Q: What does r2SCAN meta-GGA give for orthorhombic FePd4Cu (No. 65)?
A: The lightness (L*) is 85, the a* value is 1, the CIE b* is 2 and the chroma C* is 2.

Task: estimate the r2SCAN meta-GGA result for monoclinic Ba2MgPt2Sn3 (No. 8).
Answer: lightness (L*) 73, a* value 0.00, CIE b* 3 and chroma C* 3

Q: What does r2SCAN meta-GGA give for tetragonal BaLaZn2 (No. 123)?
A: The lightness (L*) is 83, the a* value is -4, the CIE b* is 0.00 and the chroma C* is 4.

Task: estimate the r2SCAN meta-GGA result for monoclinic Sr3Au4In2 (No. 12).
Answer: lightness (L*) 80, a* value -3, CIE b* 5 and chroma C* 6

Task: estimate the r2SCAN meta-GGA result for orthorhombic Zr2Ir5Al (No. 55).
Answer: lightness (L*) 77, a* value -1, CIE b* -2 and chroma C* 2

Q: What does r2SCAN meta-GGA give for monoclinic Ca2Ni2Ga (No. 15)?
A: The lightness (L*) is 81, the a* value is -1, the CIE b* is 7 and the chroma C* is 7.

Task: estimate the r2SCAN meta-GGA result for cubic ScCu3 (No. 223).
Answer: lightness (L*) 85, a* value -2, CIE b* 11 and chroma C* 12

Q: What does r2SCAN meta-GGA give for orthorhombic ordered Ba0.5Ca0.5Ga2 (No. 44)?
A: The lightness (L*) is 82, the a* value is -1, the CIE b* is -3 and the chroma C* is 4.

Task: estimate the r2SCAN meta-GGA result for cubic La3Tl (No. 221).
Answer: lightness (L*) 85, a* value -3, CIE b* 4 and chroma C* 5

Q: What does r2SCAN meta-GGA give for hexagonal ScCd3 (No. 194)?
A: The lightness (L*) is 78, the a* value is 1, the CIE b* is 6 and the chroma C* is 6.

Q: What does r2SCAN meta-GGA give for tetragonal Ba2Pd3CuSb4 (No. 115)?
A: The lightness (L*) is 65, the a* value is 18, the CIE b* is 0.00 and the chroma C* is 18.

Task: estimate the r2SCAN meta-GGA result for Ti3MnPd2Al3 (P-62m).
Answer: lightness (L*) 79, a* value 0.00, CIE b* 4 and chroma C* 4